In1 La1 S2 [R$\bar{3}$m] | TM | directionally averaged hole effective mass (harmonic mean): 0.381 m_e
As1 Au1 O6 Sr2 [C2/m], ε$_{biax}$ = +1.5% in the (010) plane | mBJ | directionally averaged hole effective mass (harmonic mean): 3.500 m_e
Al3 O14 Ta2 Y3 [C2] | mBJ (remark: doubtful) | directionally averaged hole effective mass (harmonic mean): 4.581 m_e
CH$_{3}$N$_{3}$O$_{2}$S [P$\bar{1}$] | r2SCAN+D3(BJ)-ATM (remark: doubtful) | directionally averaged hole effective mass (harmonic mean): 4.633 m_e